low quartz (silica), B–H defect pair (B_{Si}–Hᵢ), charge +1, spin 1/2, about C1 symmetry, nucleus: O with 2 Si at 1.60 to 1.64 Å, 2.63 Å from the atom with the most spin
functional: r²SCAN on HSE06 geometries
remark: HSE06, which gave the structure, may spread the hole too far; in a test radical the isotropic part was over 25% off the all-electron value
isotropic part of the ¹⁷O hyperfine tensor: -11.6 MHz
¹⁷O dipolar hyperfine coupling T (A∥ = a_iso + 2T): -9.48 MHz

monoclinic HfO2 (P21/c), Al on Hf's site next to interstitial H, charge +1, spin 1/2, about C1 symmetry, nucleus: O with 1 Al at 1.99 Å and 3 Hf at 2.21 to 2.61 Å, 2.47 Å from the atom with the most spin
functional: DD-PBE0 on HSE06 geometries
remark: a lower, rearranged state exists
isotropic part of the ¹⁷O hyperfine tensor: -20.3 MHz
¹⁷O dipolar hyperfine coupling T (A∥ = a_iso + 2T): -19.9 MHz
¹⁷O quadrupole coupling constant: -2.31 MHz
net spin within the atom's Voronoi cell: 0.119 electrons

InGaZnO4 (P2/m), interstitial F next to interstitial F, Ga and Zn ordered in rows, charge -1, spin 1/2, about Cs symmetry, nucleus: O with 1 Ga at 1.97 Å and 3 In at 2.15 to 2.24 Å, 2.48 Å from the atom with the most spin, mean of 2 alike
functional: DD-PBE0 on HSE06 geometries
remark: this charge is never the stable one
isotropic part of the ¹⁷O hyperfine tensor: -9.56 MHz
¹⁷O dipolar hyperfine coupling T (A∥ = a_iso + 2T): -7.43 MHz
¹⁷O quadrupole coupling constant: -1.20 MHz
net spin within the atom's Voronoi cell: 0.039 electrons

ZnO (zinc oxide), N atom occupying an O lattice site (NO), charge 0, spin 1/2, about Cs symmetry, nucleus: O with 4 Zn at 1.98 to 1.99 Å, 3.14 Å from the atom with the most spin
functional: DFT-HSE06
remark: its structure isn't quite that of the measured centre
isotropic part of the ¹⁷O hyperfine tensor: -12.2 MHz
¹⁷O dipolar hyperfine coupling T (A∥ = a_iso + 2T): -8.07 MHz
¹⁷O quadrupole coupling constant: -0.82 MHz
nuclear quadrupole coupling asymmetry η: 0.18
net spin within the atom's Voronoi cell: 0.046 electrons
s-orbital spin population in the atom's PAW sphere: 0.002 electrons

alpha-alumina, P atom occupying an Al lattice site (PAl), charge -3, spin 1/2, about C1 symmetry, nucleus: O with 3 Al at 1.78 to 1.92 Å and 1 P at 1.94 Å, 1.94 Å from the atom with the most spin
functional: DD-PBE0 on HSE06 geometries
remark: this charge is never the stable one
isotropic part of the ¹⁷O hyperfine tensor: -27.3 MHz
¹⁷O dipolar hyperfine coupling T (A∥ = a_iso + 2T): -8.57 MHz
¹⁷O quadrupole coupling constant: -1.69 MHz
net spin within the atom's Voronoi cell: 0.056 electrons

bixbyite indium oxide, indium–oxygen divacancy (VIn–VO), charge 0, spin 1/2, on the In site with 6 O at a mean 2.19 Å, about C1 symmetry, nucleus: O with 3 In at 2.17 to 2.28 Å, with the most spin
functional: DFT-HSE06
remark: this charge is never the stable one
isotropic part of the ¹⁷O hyperfine tensor: -52.0 MHz
¹⁷O dipolar hyperfine coupling T (A∥ = a_iso + 2T): -132 MHz
¹⁷O quadrupole coupling constant: -13.5 MHz
nuclear quadrupole coupling asymmetry η: 0.09
net spin within the atom's Voronoi cell: 0.905 electrons
s-orbital spin population in the atom's PAW sphere: 0.013 electrons

cubic diamond (carbon), O substitutional (OC), charge +1, spin 1/2, about C3v symmetry, nucleus: O with 3 C at 1.53 Å, part of the defect, 2.11 Å from the atom with the most spin
functional: DFT-HSE06
isotropic part of the ¹⁷O hyperfine tensor: -190 MHz
¹⁷O dipolar hyperfine coupling T (A∥ = a_iso + 2T): -11.0 MHz
¹⁷O quadrupole coupling constant: 13.0 MHz
nuclear quadrupole coupling asymmetry η: 0.00
net spin within the atom's Voronoi cell: 0.084 electrons
s-orbital spin population in the atom's PAW sphere: 0.019 electrons

monoclinic ZrO2 (P21/c), C on O's site, charge +1, spin 1/2, on the O site with 3 Zr at a mean 2.09 Å, about C1 symmetry, nucleus: O with 4 Zr at 2.12 to 2.30 Å, 2.6 Å from the atom with the most spin
functional: DD-PBE0 on HSE06 geometries
remark: this charge is never the stable one
isotropic part of the ¹⁷O hyperfine tensor: -8.85 MHz
¹⁷O dipolar hyperfine coupling T (A∥ = a_iso + 2T): -3.14 MHz
net spin within the atom's Voronoi cell: 0.024 electrons

HfZrO₄ (HZO) (Pc), Ti atom occupying a Hf lattice site (TiHf), polar orthorhombic phase, Hf and Zr in alternate (001) planes, charge +2, spin 1, about C1 symmetry, nucleus: O with 2 Zr at 2.02 to 2.26 Å and 1 Hf at 2.12 Å, 2.68 Å from the atom with the most spin
functional: PBEsol on HSE06 geometries
remark: a lower, rearranged state exists
isotropic part of the ¹⁷O hyperfine tensor: -3.11 MHz
¹⁷O dipolar hyperfine coupling T (A∥ = a_iso + 2T): -6.40 MHz
¹⁷O quadrupole coupling constant: 1.52 MHz
net spin within the atom's Voronoi cell: 0.095 electrons